First-principles data

When β-GaS is calculated with r2SCAN+rVV10, the mean onsite force constant of the gallium atoms is 172 N/m and the mean onsite force constant of the sulfur atoms is 152 N/m. We ran r2SCAN+rVV10 on Pr<sub>2</sub>Br<sub>5</sub> (P2<sub>1</sub>/m, monoclinic) and found that its mean onsite force constant of the praseodymium atoms is 119 N/m and its mean onsite force constant of the bromine atoms is 66 N/m. We ran r2SCAN+rVV10 on YBi<sub>2</sub>Cu<sub>2</sub>O<sub>4</sub>Se<sub>2</sub> (I4/mmm, tetragonal) and found that its mean onsite force constant of the yttrium atoms is 193 N/m, its mean onsite force constant of the bismuth atoms is 208 N/m, its mean onsite force constant of the copper atoms is 68 N/m, its mean onsite force constant of the oxygen atoms is 156 N/m and its mean onsite force constant of the selenium atoms is 103 N/m. When La<sub>3</sub>BO<sub>3</sub>N<sub>2</sub> (Pnma, orthorhombic) is calculated with DFT-r2SCAN, the mean onsite force constant of the lanthanum atoms is 191 N/m, the mean onsite force constant of the boron atoms is 493 N/m, the mean onsite force constant of the oxygen atoms is 152 N/m and the mean onsite force constant of the nitrogen atoms is 259 N/m. When BiSeBr (Pnma, orthorhombic) is calculated with r2SCAN+rVV10, the mean onsite force constant of the bismuth atoms is 101 N/m, the mean onsite force constant of the selenium atoms is 111 N/m and the mean onsite force constant of the bromine atoms is 37 N/m. We ran DFT-r2SCAN on Ga<sub>4</sub>As<sub>3</sub>N (P-43m, cubic) and found that its mean onsite force constant of the gallium atoms is 162 N/m, its mean onsite force constant of the arsenic atoms is 189 N/m and its mean onsite force constant of the nitrogen atoms is 166 N/m. When K<sub>4</sub>Ru(NO<sub>2</sub>)<sub>6</sub> (R-3, rhombohedral) is calculated with DFT-r2SCAN, the mean onsite force constant of the potassium atoms is 34 N/m, the mean onsite force constant of the ruthenium atoms is 509 N/m, the mean onsite force constant of the nitrogen atoms is 717 N/m and the mean onsite force constant of the oxygen atoms is 352 N/m. We ran r2SCAN+rVV10 on Mn<sub>2</sub>PS<sub>6</sub> (P-31m, trigonal) and found that its mean onsite force constant of the manganese atoms is 231 N/m, its mean onsite force constant of the phosphorus atoms is 183 N/m and its mean onsite force constant of the sulfur atoms is 150 N/m. When BiCrSbO<sub>6</sub> (P4<sub>2</sub>nm, tetragonal) is calculated with r2SCAN+U, the mean onsite force constant of the bismuth atoms is 284 N/m, the mean onsite force constant of the chromium atoms is 296 N/m, the mean onsite force constant of the antimony atoms is 473 N/m and the mean onsite force constant of the oxygen atoms is 191 N/m. We ran r2SCAN+U on NaMnCrF6 (P321) and found that its mean onsite force constant of the sodium atoms is 58 N/m, its mean onsite force constant of the manganese atoms is 163 N/m, its mean onsite force constant of the chromium atoms is 468 N/m and its mean onsite force constant of the fluorine atoms is 125 N/m. When Cu<sub>2</sub>CdSiSe<sub>2</sub>S<sub>2</sub> (C2, monoclinic) is calculated with DFT-r2SCAN, the mean onsite force constant of the copper atoms is 60 N/m, the mean onsite force constant of the cadmium atoms is 86 N/m, the mean onsite force constant of the silicon atoms is 248 N/m, the mean onsite force constant of the selenium atoms is 146 N/m and the mean onsite force constant of the sulfur atoms is 162 N/m. When CdZnS<sub>2</sub> (Cm, monoclinic) is calculated with DFT-r2SCAN, the mean onsite force constant of the cadmium atoms is 101 N/m, the mean onsite force constant of the zinc atoms is 103 N/m and the mean onsite force constant of the sulfur atoms is 139 N/m. We ran DFT-r2SCAN on Ag<sub>5</sub>(PO<sub>4</sub>)Te (P4/nmm, tetragonal) and found that its mean onsite force constant of the silver atoms is 61 N/m, its mean onsite force constant of the phosphorus atoms is 885 N/m, its mean onsite force constant of the oxygen atoms is 290 N/m and its mean onsite force constant of the tellurium atoms is 112 N/m. When BaCaTe<sub>2</sub> (R-3m, rhombohedral) is calculated with r2SCAN+rVV10, the mean onsite force constant of the barium atoms is 66 N/m, the mean onsite force constant of the calcium atoms is 55 N/m and the mean onsite force constant of the tellurium atoms is 64 N/m. When Al2SiO (I-42d) is calculated with DFT-r2SCAN, the mean onsite force constant of the aluminum atoms is 159 N/m, the mean onsite force constant of the silicon atoms is 186 N/m and the mean onsite force constant of the oxygen atoms is 137 N/m. When Ga<sub>3</sub>AlP<sub>4</sub> (P-43m, cubic) is calculated with DFT-r2SCAN, the mean onsite force constant of the gallium atoms is 169 N/m, the mean onsite force constant of the aluminum atoms is 187 N/m and the mean onsite force constant of the phosphorus atoms is 203 N/m.